Calculations on the Si-vacancy pair (Si<sub>In</sub>–Vac<sub>Ga</sub>) in CuAu-I ordered In<sub>0.5</sub>Ga<sub>0.5</sub>As (P-4m2) (alternating (001) In and Ga planes as an ordered stand-in for a mainly random alloy, charge state q = -2, symmetry C1) with RPBE at r²SCAN's lattice yield a mean distance from Si to 4 As neighbours (for the defect's Si, 64-site cell, one k-point) of 2.417 Å.